{"compound": "Al14 Ca11 O32", "space_group": "C2, monoclinic", "method": "r2SCAN with HSE06 band edges", "remark": "only lower bounds", "p-type doping limit above the VBM [eV]": 2.48, "n-type doping limit below the CBM [eV]": -0.97}
{"compound": "HoErGeBr2", "space_group": "P3m1", "method": "r2SCAN+rVV10", "remark": "4f levels left out", "exfoliation energy [meV Å⁻²]": 13.4, "per-atom exfoliation energy [meV per atom]": 38, "electrostatic potential step across the monolayer [eV]": 0.03, "geometric thickness of one layer (without vdW radii) [Å]": 6.62}
{"compound": "Ca3 N3 V1", "space_group": "Cmcm, orthorhombic", "system": "missing N atom (Va_N), at (0.19, 0.62, 0.25), Wyckoff 8g, synthesis conditions most conducive to this defect", "method": "r2SCAN with HSE06 band edges", "defect formation energy ΔH_D,q (q = +3, E_F = E_V) [eV]": 0.10, "defect formation energy ΔH_D,q (q = +2, E_F = E_V) [eV]": -0.32, "defect formation energy ΔH_D,q (q = +1, E_F = E_V) [eV]": -0.01, "defect formation energy ΔH_D,q (q = 0, E_F = E_V) [eV]": 1.19, "defect formation energy ΔH_D,q (q = -1, E_F = E_V) [eV]": 3.39}
{"compound": "orthorhombic ZnSiN2", "system": "O-on-N substitution (O_N), crystallographic site 4a located at 0.06, 0.6, 0.35", "method": "r2SCAN with HSE06 band edges", "remark": "further charges may be stable", "transition level (1-/1+) above E_v [eV]": 4.67, "transition level (1-/1+) below E_c [eV]": 0.18}